First-principles data

crystal  space group  case  theory  result
monoclinic yttrium rhodium titanium oxide (YRhTiO5)  No. 14  -  r2SCAN  magnetic moment per atom 0.00 μ_B/atom
orthorhombic strontium tungsten oxide (SrW2O6)  No. 62  -  r2SCAN  theoretical density 7.75 g/cm3; cohesive energy Ec 6.42 eV atom⁻¹; density of states at the Fermi level 0.308 per eV per atom
monoclinic YGe3N5  No. 14  -  r2SCAN  theoretical density 5.20 g/cm3; ΔE vs. competing phases 138 meV per atom; cohesive energy Ec 4.84 eV atom⁻¹
tetragonal zirconium iron germanide (ZrFe5Ge)  No. 129  -  r2SCAN  average volume per atom 13.9 Å³ per atom
tetragonal sodium gallium selenide (NaGaSe2)  No. 140  -  r²SCAN+rVV10  theoretical density 4.60 g/cm3; ΔE vs. competing phases 10 meV per atom; cohesive energy Ec 3.39 eV atom⁻¹
triclinic Li16CuTi5Nb2Si8O39(O2)  No. 1  -  r2SCAN  magnetic moment per atom 0.00 μ_B/atom
tetragonal Cs2Ba2OTe2  No. 139  -  r2SCAN  theoretical density 4.75 g/cm3; ΔE vs. competing phases 30 meV per atom; cohesive energy Ec 3.75 eV atom⁻¹
orthorhombic platinum indium arsenide (Pt3In2As4)  No. 29  nonmagnetic calculation  r²SCAN+rVV10  theoretical density 10.79 g/cm3
wurtzite BN  -  -  the RPA on two polymorphs (on r²SCAN's orbitals)  RPA energy relative to the other polymorph 7 meV per atom
orthorhombic KVSi2O6  No. 62  -  r²SCAN+U+rVV10  ΔEf -2.75 eV atom⁻¹
orthorhombic vanadium tungsten silicide (V5W4Si7)  No. 23  nonmagnetic calculation  r2SCAN  theoretical density 9.23 g/cm3; cohesive energy Ec 5.87 eV atom⁻¹; density of states at the Fermi level 0.522 per eV per atom
orthorhombic scandium iron silicide (Sc3Fe2Si3)  No. 63  -  r2SCAN  magnetic moment per atom 0.00 μ_B/atom